Simulation summary

compound; case; theory; remark; result
•N≡Si2Ga center near the Si₃N₄ interface with polar GaN surfaces; 1.3 Å into the amorphous Si3N4 from interface 1, the Ga face, (0001), of GaN against Si3N4, total charge 0, reaction: N-H + H′2 → N-H′ + HH′; RPBE; "one path at one site in one model; an end point may not be fully relaxed; not checked against measurements"; IS energy vs. isolated neutral passivated site + H₂(g) 1.53 eV
Si dangling bond backed by two O and one Si near the SiO₂/Si(110) interface; 1.4 Å into the amorphous SiO2 from interface 1, total charge 0, reaction: Si-H + H′2 → Si-H′ + HH′; DFT-r2SCAN; "one path at one site in one model; the same calculation in HSE06 missed its lab check"; "IS energy vs. isolated neutral passivated site + H₂(g) 0.47 eV; transition state (TS) energy with the non-interacting neutral passivated defect and H₂ gas molecule as the reference 2.40 eV; FS energy vs. lone neutral passivated center and H₂(g) 0.03 eV"